DFT results

Q: What does r²SCAN-D4/SMD//B3LYP-D4 give for the aqueous cleavage of the Si-Si bond of SiF-Si at a corner of a ten-atom cage cut from silicon and capped with H, as on a (111) face (a cluster model of silicon) by water (helped by NH3) (extra explicit waters: 3, etchant: 1 M, mechanism: associative) (remark: this method missed its lab check; the change with temperature is unreliable)?
A: The log10 of the Eyring rate per bond in s⁻¹ (80 °C, 1 mol/L of etchant) is 4.7.

Task: estimate the ωB97M-V/SMD//B3LYP-D4 result for hydrolytic cleavage of the silicon–nitrogen bond of the SiBN model compound SiF3-NHBH2 facilitated by aqueous H3PO4 (extra explicit waters: 3, etchant: 1 M, mechanism: associative) (remark: this method missed its lab check).
Answer: Gibbs energy of the reactant complex relative to the separated reactants (25 °C) 24.4 kJ/mol, Gibbs energy of the first intermediate relative to the separated reactants (adduct, 25 °C) 19.2 kJ/mol, Gibbs energy of the second transition state relative to the separated reactants (H transfer, 25 °C) 22.2 kJ/mol, Gibbs energy of the second intermediate relative to the separated reactants (adduct, 25 °C) 14.5 kJ/mol, Gibbs energy of the third transition state relative to the separated reactants (H transfer, 25 °C) 68.4 kJ/mol and Gibbs energy of the third intermediate relative to the separated reactants (adduct, 25 °C) 26.4 kJ/mol

Q: What does DFT (PBEsol) give for the band of the antisymmetric C-H stretch of CH2 bonded to C and N (one mode per cell) at the reacting site after the step O-H* + SiMe3(NEt2) → O-SiMe2(NEt2)* + CH4 on (101) surface of α-cristobalite SiO2 with 4.9 Q³ silanols/nm² (1.6 nm² per periodic cell) (remark: such values missed their lab check in r2SCAN+rVV10; the product may have lower forms)?
A: The harmonic wavenumber is 2994 cm-1.

Task: estimate the HSE06 ΔSCF result for an O atom (bonded to 1 Si at 1.64 Å and 1 Hf at 2.07 Å with an angle of 136°; 4.1 Å from the defect's centre; 0.9 Å into the amorphous HfO2 from the interface) at a Si dangling bond (backed by two Si and one O) with added OH (charge 0; 0.4 Å into the amorphous HfO2 from the interface) in a stack of HfO2 on Si(001) (remark: atoms' shifts narrowly missed their lab check; one small model of the interface).
Answer: core-level O 1s binding-energy shift (relative to the same atom without the defect) -0.40 eV

Task: estimate the PBEsol on HSE06 geometries result for Au incorporated on the Ga sublattice (Au_Ga) in wurtzite gallium mononitride (P63mc) (charge -1, spin 1/2, about C3v symmetry, nucleus: Ga with 4 N at 1.92 to 1.96 Å, 3.21 Å from the atom with the most spin, mean of 3 alike) (remark: the isotropic part lacks core polarization).
Answer: isotropic ⁶⁹Ga hyperfine coupling a -36.7 MHz and axial ⁶⁹Ga hyperfine coupling b (A∥ = a + 2b) 1.09 MHz

Q: What does PBEsol on rescaled r²SCAN geometries give for a free-standing 1.17 nm diameter [100] nanowire of OsAl (Pm-3m) (24 atoms per repeat, as Al12Os12, 300 K, current along the wire) (remark: not checked against measurements; functionals differ widely on its moments)?
A: The ballistic conductance (Fermi level shifted by -0.2 eV) is 14.8 G₀, the ballistic conductance (Fermi level shifted by -0.1 eV) is 13.4 G₀, the ballistic conductance (Fermi level shifted by +0.1 eV) is 12.9 G₀ and the ballistic conductance (Fermi level shifted by +0.2 eV) is 11.9 G₀.

Task: estimate the HSE06 hybrid DFT result for a vacant oxygen site near the boundary between amorphous SiO2 and the (-201) face of β-phase Ga2O3 (1.0 Å into the β-Ga2O3 from interface 1, at a site bonded to 3 Ga + 1 Si, Fermi level at the VBM of β-Ga2O3, against O2 molecules) (remark: one site in one model; not checked against measurements).
Answer: formation energy (charge +1) 2.56 eV and formation energy (charge 0) 5.98 eV

Task: estimate the r²SCAN ΔSCF on r²SCAN+rVV10 geometries result for a Ga atom (in C4H10Ga; bonded to 2 C, and to Ge of the surface) of reacted GaEt3 (split into C4H10Ga (on Ge) and C2H5 (on Si)) on bare Si0.5Ge0.5(100), with buckled dimers (p(2×2)) (coverage 0.82 per nm²) (remark: not checked against measurements; one random arrangement of the alloy; other products may be lower).
Answer: core-level Ga 2p3/2 binding-energy shift (relative to Ga bonded to 3 C in gaseous GaEt3) -0.84 eV, initial-state part of the Ga 2p3/2 shift (relative to Ga bonded to 3 C in gaseous GaEt3) 1.37 eV and final-state (screening) part of the Ga 2p3/2 shift (relative to Ga bonded to 3 C in gaseous GaEt3) -2.21 eV

Q: What does RPBE//r²SCAN+rVV10 give for the reaction B(CH3)3(g) → B(CH3)2* + CH3* (dissociative adsorption) at the two atoms of one dimer (bare Si and bare Si) on otherwise H-covered 3C-SiC(001)-2×1 (1.52 nm² cell) (remark: not checked against measurements)?
A: The adsorption energy before reaction (negative if bound) is 0.41 eV and the reaction energy (from the separated reactants to the product) is -1.40 eV.

Q: What does rev-vdW-DF2 give for the band of the antisymmetric W-F stretch of F bonded to W (one mode per cell) at the reacting site before the step WF4* → WF3* + F* (earlier: WF6 dissociates at its bond to F, then the fragment gives F to the face) on clean Ru(0001) (1.0 nm² per periodic cell) (remark: not checked against measurements)?
A: The infrared intensity (per cell, field normal to the surface) is 0.3 km/mol.

Task: estimate the r²SCAN on HSE06 geometries result for Mg incorporated on the Al sublattice (Mg_Al) in theta-aluminum(III) oxide (C2/m) (charge 0, spin 1/2, on the Al site with 6 O at a mean 1.93 Å, about C1 symmetry, nucleus: O with 3 Al at 1.77 to 1.89 Å, 3.08 Å from the atom with the most spin) (remark: HSE06, which gave the structure, may spread the hole too far).
Answer: quadrupole coupling eQVzz/h of ¹⁷O 2.24 MHz and net spin on the atom (in its Voronoi cell) 0.036 electrons

Q: What does PBEsol on rescaled r²SCAN geometries give for an interstitial N atom (N_i) in trinickel aluminide (Ni3Al) (Pm-3m) (p(NH3) = p(H2) = 1 bar, assuming no compound formation) (remark: not checked against measurements; run without spin, though r2SCAN would give the crystal moments; beyond the dilute limit, so only a formal value)?
A: The log10 of the solubility in N atoms per host atom (400 °C) is -1.6 and the log10 of the solubility in N atoms per host atom (800 °C) is -0.7.